Computed values

At the r2SCAN+rVV10 level, monoclinic intermetallic Ba6Pd2Cu in C2/m shows a magnitude of CQ(Cu) of 4.00 MHz and a max. NQR freq. (Cu) of 2.13 MHz.
At the r²SCAN level, hexagonal intermetallic Mg3Ir3CuGa2 in P-62m shows a magnitude of CQ(Ir) of 431 MHz and a max. NQR freq. (Ir) of 221 MHz.
At the r²SCAN level, TiAuZn in P-6m2 shows a magnitude of CQ(Au) of 274 MHz and a max. NQR freq. (Au) of 137 MHz.
At the r²SCAN level, rhombohedral potassium neptunium iridium oxide K2NpIr3O12 in R-3m shows a magnitude of CQ(Ir) of 600 MHz and a max. NQR freq. (Ir) of 314 MHz.
At the r²SCAN level, CrIr3 in P63/mmc shows a magnitude of CQ(Ir) of 94.1 MHz and a max. NQR freq. (Ir) of 53.4 MHz.
At the r²SCAN level, La4MgIn in C2/m shows a magnitude of CQ(In) of 123 MHz and a max. NQR freq. (In) of 19.3 MHz.
At the r²SCAN level, orthorhombic lanthanum mercury silicide LaHgSi in Cmcm shows a magnitude of CQ(Hg) of 14.6 MHz, a max. NQR freq. (Hg) of 7.76 MHz and a Si-site field-gradient asymmetry parameter of 0.03.
According to r²SCAN, tetragonal intermetallic Ti3RuIr2 in P4/mmm has a magnitude of CQ(Ir) of 23.2 MHz and a max. NQR freq. (Ir) of 11.6 MHz.
According to r²SCAN, rhombohedral intermetallic Ba2PdPtGa6 in R-3m has a magnitude of CQ(Pd) of 13.2 MHz, a max. NQR freq. (Pd) of 3.96 MHz, a Vzz(Pt) of 1.78 ×10²¹ V/m² and a Pt-site field-gradient asymmetry parameter of 0.00.
At the r²SCAN level, CaMg4Au in Pmma shows a magnitude of CQ(Au) of 66.3 MHz and a max. NQR freq. (Au) of 35.1 MHz.
At the r²SCAN level, ScAuGa2 in P4/mmm shows a magnitude of CQ(Au) of 48.4 MHz and a max. NQR freq. (Au) of 24.2 MHz.
According to r²SCAN, tetragonal intermetallic Ca5GaAl2 in I4/mcm has a magnitude of CQ(Al) of 9.22 MHz and a max. NQR freq. (Al) of 2.76 MHz.
At the r²SCAN level, Y3MgIr2PtZn2 in Amm2 shows a magnitude of CQ(Ir) of 399 MHz, a max. NQR freq. (Ir) of 204 MHz, a Vzz(Pt) of -14.8 ×10²¹ V/m² and a Pt-site field-gradient asymmetry parameter of 0.62.
At the r2SCAN+rVV10 level, tetragonal potassium mercury bromide K4HgBr6 in P4/mnc shows a magnitude of CQ(Hg) of 346 MHz and a max. NQR freq. (Hg) of 173 MHz.
At the r²SCAN level, NiCu4Au in C2/m shows a magnitude of CQ(Au) of 130 MHz and a max. NQR freq. (Au) of 68.6 MHz.
According to r²SCAN, orthorhombic intermetallic La2Mg4PdAu in Amm2 has a magnitude of CQ(Au) of 390 MHz and a max. NQR freq. (Au) of 197 MHz.